Simulation summary

formula  symmetry  method  computed SOC-corrected band gap [eV]
Ga1 Sn4  C2/m  r²SCAN  0.00
Ni7 P2 Ta1  I4/mmm  r²SCAN  0.00
Au1 Cu6 Zn1  P6̄m2  r²SCAN  0.00
Cm₂SnS₅  Pbam  r²SCAN  0.36
B2 Ni1 W2  Immm  r²SCAN  0.00
As2 P3 Sb1 Sc6  C2/m  r²SCAN  0.00
Hf2 Mg1 N3  Pnma  r²SCAN  0.00
Cu1 Ni14 W1  P4/mmm  r²SCAN  0.00
Cu1 Sb1 Sn1 Te3  P2₁/m  HSE  0.00
Al1 I2 Pd5  I4/mmm  r2SCAN+rVV10  0.00
Ag1 Al1 S4 Sb1  Imma  HSE  0.00
Ti1 V4 W5  P4/mmm  r²SCAN  0.00
Ag1 Se3 Sn2  Immm  r²SCAN  0.00
Au1 Ge2 La1 Rh1  P4/nmm  r²SCAN  0.00
Ca1 Ga1 Ir1 Y1  Amm2  r²SCAN  0.00
Pt2ZnGa2  P-3m1  r²SCAN  0.00
Ba2Pd4In3Sb  P-4m2  r²SCAN  0.00
Ga1 La2 Pt6  C2/m  r²SCAN  0.00
Bi5 In1 Mg6  P1̄  HSE  0.00
Ga1 Mg6 Pt1  I4/mmm  r²SCAN  0.00
Pt4 Si6 Y3  P2₁/m  r²SCAN  0.00
Am1 Ba2 Cu3 O6  P4/mmm  r²SCAN  0.00
Ca2Pt4AuSi3  P-4m2  r²SCAN  0.00
BaAu2BiSb  P4/nmm  HSE  0.00
Au5 Pt1  Cmmm  r²SCAN  0.00
Ag2 La2 Si1 Sn1  P3m1  r²SCAN  0.00
Au2 Ba1 Ga1 Sn1  I4̄m2  r²SCAN  0.00
In4 Ir1 La2 Rh1  Amm2  r²SCAN  0.00
RhPt8Ga6  R-3  r²SCAN  0.00
Hf2ZnN  P63/mmc  r²SCAN  0.00
Sb2 Se1  P2/m  HSE  0.00
Cu1 Ir1 O5 Sr1  C2/c  r2SCAN+U  0.00